Simulation summary

Compound; Case; Theory; Remark; Barrier height from the adsorbed reactant to the transition state [eV]
breakdown of CH₂C(C)CHC already adsorbed on ruthenium (0001) into CH₂CCHC* and adsorbed C; -; RPBE//rev-vdW-DF2; -; 1.54
Mo(CO)(NO)(a) → Mo(NO)(a) + CO(a) on the molybdenum (321) surface; -; RPBE//rev-vdW-DF2; a lower path, on which other bonds change too, may exist; 0.98
splitting of chemisorbed SiCl₂F into adsorbed SiClF and a chlorine adatom on Si-terminated NiSi₂(111); -; optB88-vdW//rev-vdW-DF2; the same calculation in rev-vdW-DF2 missed its lab check; 0.87
the reaction Sc(Cp)* → Sc* + (Cp)* on Al/Sc-terminated Al3Sc(111); -; r2SCAN+rVV10//rev-vdW-DF2; "the same calculation in rev-vdW-DF2 missed its lab check; a much lower path may exist; DFT didn't follow the whole path"; 2.22
PH* dissociation to H* and P* on the Si-terminated CoSi₂(111) surface; -; optB88-vdW//rev-vdW-DF2; the same calculation in rev-vdW-DF2 missed its lab check; 0.63
decomposition of adsorbed SiOC(CH₃)(CHC(CH₃)(O)) to adsorbed acetylacetonate and adsorbed atomic silicon on the (111) surface of iridium; acac: acetylacetonate; optB88-vdW//rev-vdW-DF2; the same calculation in rev-vdW-DF2 missed its lab check; 0.60
MoO₂(NH₃)Br* → MoO₂(NH₂)Br* + H* on the Mo/N-terminated β-Mo₂N(001) surface; -; rev-vdW-DF2; this method missed its lab check; 0.50
breakup of surface-bound HfNI into an adsorbed HfN fragment and one iodine adatom on the hafnium/nitrogen-terminated (100) face of HfN; -; r2SCAN+rVV10//rev-vdW-DF2; "the same calculation in rev-vdW-DF2 missed its lab check; the program warned about an electronic state; the saddle has no imaginary mode on a rigid slab; the saddle is mainly another motion than the bond's breaking"; 0.54
CCHCO(a) → CHC(a) + CO(a) on the rhodium (211) surface; -; rev-vdW-DF2; this method missed its lab check; 0.41
Ta(CH₃O)₃N* decomposition to Ta(CH₃O)₃* + N* on the N termination of ε-TaN(101̄1); -; rev-vdW-DF2; "this method missed its lab check; the saddle is mainly another motion than the bond's breaking"; 1.88
transfer of N(CH₃)₂ from adsorbed Al(N(CH₃)₂)Br to the Al-terminated γ-TiAl(110) surface to leave adsorbed AlBr; -; optB88-vdW//rev-vdW-DF2; the same calculation in rev-vdW-DF2 missed its lab check; 0.91
the reaction SiIOCH(CH3)2* → CH3CH(CH3)O* + SiI* on Si-terminated C54-TiSi2(111); -; optB88-vdW//rev-vdW-DF2; the same calculation in rev-vdW-DF2 missed its lab check; 0.71